Ba₄Si₃GeN₈ in P4̄ was studied in r²SCAN50, where its onset of strong absorption (10 per μm) equals 6.705 eV, its reflectance at 589 nm equals 11.97 %, its refractive index at 589 nm equals 2.058, its extinction coefficient at 589 nm equals 0.000, its refractive index at 193 nm equals 2.565 and its extinction coefficient at 193 nm equals 0.002. A Cd substitutional on Cu in CuSnSb in F4̄3m (substitution level 1/8) was studied in PET-OMat-S+D3(BJ) (machine-learned potential), where its substitution energy equals 0.37 eV.